Calculated properties

- diamond cubic silicon (Fd3̄m, #227), S-Ni pair (S(Si)–Niᵢ), net spin moment: 0 μB for charge +2, 1 μB for charge +1: DD-r2SCAN (remark: such values missed their lab check) E(q = +2, R_eq of q = +1) − E(q = +2, R_eq of q = +2) 0.09 eV, S_HR in charge state +2, from the geometry of charge state +1 4.3, effective phonon frequency ħΩ for charge state +2 in the +2/+1 configuration coordinate diagram 22 meV, E(q = +1, R_eq of q = +2) − E(q = +1, R_eq of q = +1) 0.07 eV, S_HR in charge state +1, from the geometry of charge state +2 3.6, effective phonon frequency ħΩ for charge state +1 in the +2/+1 configuration coordinate diagram 21 meV
- F_O defect in a-In-Ga-Zn-O with a cation ratio of In:Ga:Zn = 1:3:6, O site, originally CN = 4 with r(O–Ga) = 1.87, 1.95 Å and r(O–Zn) = 1.99, 2.33 Å, E_C − E_F = 0, w.r.t. ½F₂ and ½O₂: HSE06 (remark: a learned potential made the glass; not checked against measurements; one site in one model) defect formation energy, q = +1 -0.25 eV, defect formation energy, q = -1 0.61 eV
- InGaZnO4 (P2/m), Zn on In's site, Ga and Zn ordered in rows, charge +1, spin 1, on the In site with 6 O at a mean 2.19 Å, about Cs symmetry, nucleus: Zn with 4 O at 1.95 to 2.06 Å, 2.06 Å from the atom with the most spin, mean of 2 alike: PBEsol on HSE06 geometries (remark: the isotropic part lacks core polarization) ⁶⁷Zn isotropic hyperfine interaction A_iso -8.16 MHz, ⁶⁷Zn anisotropic hyperfine constant b (A∥ = a + 2b) 2.65 MHz
- first transition state in the aqueous cleavage of the Si-Si bond of Si(SiH3)2(OH)-SiH3 (a cluster model of silicon) by HF2⁻, 6 further explicit waters, etchant at 1 mol/L, associative path; at this point: Si-F forms: B3LYP-D4/C-PCM Si-Si bond distance (bond to the leaving group) 2.395 Å, imaginary frequency magnitude 101 cm⁻¹, r(Si–F, forming) 2.207 Å, ∠(forming bond, bond to LG) 179 degrees